{"compound": "Sr₆ZrO₈", "space_group": "Fm3̄m, no. 225", "method": "r2SCAN+D3(BJ)", "static ε_r": 13.3}
{"compound": "B₂PN", "space_group": "I4̄2d, no. 122", "method": "DFT-LDA", "static ε_r": 8.9}
{"compound": "scheelite calcium wolframate", "system": "+2% strain along the [001] axis, no transverse cell relaxation", "method": "DFT (r2SCAN)", "static ε_r": 10.4, "experiment": "unstrained CaWO4 (I41/a): static permittivity = 10 (ceramic, microwave frequency)"}
{"compound": "MgZn₃Ge₂O₈", "space_group": "R3̄m, no. 166", "method": "DFT (PBEsol)", "static ε_r": 11.9}
{"compound": "NaInSe2", "space_group": "P-3m1", "system": "-2% biaxial strain in the (0001) plane", "method": "DFT (PBEsol)", "remark": "doubtful", "static ε_r": 15.5}
{"compound": "Ag₃TlTiS₄", "space_group": "P4̄3m, no. 215", "method": "DFT (r2SCAN)", "static ε_r": 8.9}
{"compound": "MgHgS₂", "space_group": "Pmc2₁, no. 26", "method": "DFT (PBEsol)", "remark": "doubtful", "static ε_r": 11.3}
{"compound": "In₂Al₅As₄P₃", "space_group": "R3m, no. 160", "system": "(0001) in-plane biaxial strain of +0.5%", "method": "DFT (PBEsol)", "remark": "doubtful", "static ε_r": 12.2}
{"compound": "α-trisilicon tetranitride", "system": "(112̄0) in-plane biaxial strain of +1.5%", "method": "DFT (r2SCAN)", "static ε_r": 7.8, "experiment": "unstrained Si3N4 (α, P31c): static permittivity = 7.68 (CVD, at 35 GHz, density 3.15 g/cm3)"}
{"compound": "Ca₄PAsBr₂", "space_group": "P2/m, no. 10", "method": "DFT (PBEsol)", "static ε_r": 13.4}
{"compound": "Cu2ZnSiS4", "space_group": "Pmn21", "system": "+1.5% biaxial strain in the (001) plane", "method": "DFT (PBEsol)", "remark": "doubtful", "static ε_r": 9.8}
{"compound": "NaLiSrBr₄", "space_group": "Cm, no. 8", "method": "r2SCAN+D3(BJ)-ATM", "static ε_r": 6.6}
{"compound": "LiScAlBiO₆", "space_group": "R3, no. 146", "method": "r2SCAN+D3(BJ)", "static ε_r": 14.0}
{"compound": "BeMg₃SeTeS₂", "space_group": "Cm, no. 8", "system": "ε_[010] = +0.8%, uniaxial", "method": "DFT (PBEsol)", "static ε_r": 7.8}
{"compound": "LiH (lithium hydride)", "space_group": "R3m, no. 160", "system": "(0001) in-plane biaxial strain of -3%", "method": "r2SCAN+D4", "static ε_r": 11.5, "experiment": "unstrained LiH (Fm-3m): static permittivity = 12.9 (table mostly at 300 K)"}
{"compound": "NaBiSe2", "space_group": "R3m", "method": "DFT (PBEsol)", "remark": "doubtful", "static ε_r": 34.3}
{"compound": "LiTaO3", "space_group": "C2/m", "method": "DFT (PBEsol)", "static ε_r": 34.8, "experiment": "LiTaO3 (trigonal, R3c): static permittivity = 43 (single crystal)"}
{"compound": "LaGaSe2", "space_group": "P21/m", "method": "DFT (PBEsol)", "static ε_r": 29.3}
{"compound": "YTaO₄ (yttrium orthotantalate)", "space_group": "Cmc2₁, no. 36", "method": "DFT (r2SCAN)", "static ε_r": 29.8}
{"compound": "CsRb₃TeSe", "space_group": "I2₁2₁2₁, no. 24", "method": "DFT (PBEsol)", "static ε_r": 6.4}
{"compound": "Al5Sb3Se3", "space_group": "Pmm2", "method": "DFT (PBEsol)", "remark": "doubtful", "static ε_r": 11.1}
{"compound": "SrTaF₇", "space_group": "P2₁/m, no. 11", "method": "DFT (r2SCAN)", "static ε_r": 8.3}
{"compound": "Ba₅SeS₃Te", "space_group": "Cm, no. 8", "method": "DFT (r2SCAN)", "static ε_r": 14.4}
{"compound": "LiInSe₂ (lithium selenoindate)", "space_group": "I4̄2d, no. 122", "system": "in the unit cell of LiGaSe₂", "method": "DFT (PBEsol)", "static ε_r": 9.0, "experiment": "unstrained LiInSe2 (orthorhombic, Pna21): static permittivity = 8.5"}
{"compound": "Ag₂TlBiCl₆", "space_group": "R3, no. 146", "system": "(0001) biaxial strain, ε_∥ = +3%, ε_⊥ = 0", "method": "DFT (r2SCAN)", "static ε_r": 16.9}
{"compound": "YZn₂SbO₆", "space_group": "R3, no. 146", "method": "DFT (r2SCAN)", "static ε_r": 20.9}
{"compound": "SrMgO₄", "space_group": "C2, no. 5", "method": "r2SCAN+D3(BJ)-ATM", "static ε_r": 8.4}
{"compound": "K₃H₃BrCl₂I₃", "space_group": "P1, no. 1", "method": "DFT (PBEsol)", "static ε_r": 5.7}
{"compound": "Zn4O3S", "space_group": "I-42m", "system": "at 12 GPa", "method": "DFT (r2SCAN)", "static ε_r": 8.5}
{"compound": "BeZn₃S₄", "space_group": "R3m, no. 160", "system": "ε_[11̄00] = +2.4%, uniaxial", "method": "DFT (PBEsol)", "static ε_r": 8.8}
{"compound": "Ga5Sc3N8", "space_group": "P3m1", "system": "on the lattice of Ga5Al3N8", "method": "DFT (PBEsol)", "static ε_r": 10.5}
{"compound": "Ba₂RuH₆", "space_group": "Fm3̄m, no. 225", "method": "DFT (r2SCAN)", "static ε_r": 10.7}